First-principles data

ZrCl4/H/Si0.5Ge0.5(100)-(2×1) with 1 ML H, i.e. one H per surface dimer atom, coverage 0.82 per nm², intact; r2SCAN+rVV10 (remark: one random arrangement of the alloy); min. d(Zr–H), adsorbate Zr to surface H: 2.35 Å; largest Zr-Cl bond length change, adsorbed minus free molecule: 0.023 Å